Calculated properties

| Formula | Space group | Case | Method | Remark | Result |
|---|---|---|---|---|---|
| CdScCsBr<sub>6</sub> | P312 | - | hybrid DFT (HSE06) | doubtful | hole conductivity effective mass (directional harmonic mean) 3.542 m_e |
| ZnHgSTe | Cm | - | hybrid DFT (HSE06) | - | atomic volume 27 Å3/atom |
| AuK<sub>3</sub>Se<sub>2</sub> | R-3c | neutral vacant K site (VK), 24-site supercell, all Δμ = 0 relative to the elemental phases | DFT (PBEsol) | - | formation energy E<sub>f</sub> 2.9 eV |
| Ti<sub>2</sub>GeN | P6<sub>3</sub>/mmc | Nb-on-Ti substitution (NbTi), 1/16 substitution | DFT (r2SCAN) | - | lattice constant a 3.038 angstrom; length of lattice vector c 12.85 angstrom; doped-site bond distance d<sub>avg</sub>, averaged over the 3 nearest neighbours 2.189 angstrom; relative change in volume per atom 0.684 % |
| ZrTiGe2O8 | Cmm2 | Sb substituting for Ge (site 1 of 2), 1 in 4 | hybrid DFT (HSE06) | - | calculated largest gap near E<sub>F</sub> 2.190 eV; calculated occupied-unoccupied gap 1.539 eV; total spin moment per cell 1 μB; maximum local spin moment 0.718 μB |
| (100) Mn<sub>2</sub>YGe<sub>2</sub> surface | I4/mmm | 3.9 Å thick layer | hybrid DFT (HSE06) | - | magnetic moment 1.6 μ_B/atom |
| Cu<sub>2</sub>AgRu | - | (11-20)-oriented film, thickness ~8 Å, Rh replacing the outermost Ag atoms | DFT (PBEsol) | - | DOS near E<sub>F</sub> (about ±0.2 eV) 0.890 states/eV per atom |
| L12 Ir<sub>3</sub>Nb | - | Zn-on-Ir substitution (ZnIr), 1/24 substitution | MACE-MPA-0 (machine-learned potential) | - | substitution energy E<sub>sub</sub> 1.1 eV |
| RuRh8 | - | (100) film, about 8 Å thick ({110} on the underlying cubic axes), with Ni for the outermost Rh | hybrid DFT (HSE06) | doubtful | DOS near E<sub>F</sub> (about ±0.2 eV) 0.532 states/eV per atom |
| potassium tetrafluoromanganate(III) | P2<sub>1</sub>/c | (010) surface, 3.8 Å thick layer | BEEF-vdW | doubtful: it includes the strain energy of another functional's geometry | surface energy per unit area 0.3 J m⁻² |
| Co<sub>4</sub>Zr<sub>3</sub>Ge<sub>2</sub>Si<sub>2</sub> | Immm | neutral vacant Zr site (VZr) (12-fold site), 33 atoms per supercell | MS-B86bl | - | DOS near E<sub>F</sub> (about ±0.4 eV) 0.718 states/eV per atom |
| (11-20) AlCrTiC surface | P-6m2 | 7.3 Å thick layer | MACE-MPA-0 (machine-learned potential) | - | surface energy per unit area 2.3 J m⁻² |